Calculated properties

According to DFT-r2SCAN, the (10$\bar{1}$1) face of rhombohedral thallium silver oxide (TlAgO$_{2}$) (R$\bar{3}$m) (terminated by a half-occupied layer of Ag over O) has an E$_{surf}$ of 0.94 J/m^2.
At the r2SCAN+U level, the (001) face of monoclinic Fe(BF$_{4}$)F (C2/c) (terminated by a half-occupied layer of Fe over F, from the bulk band edges) shows an ionization potential of 6.79 eV.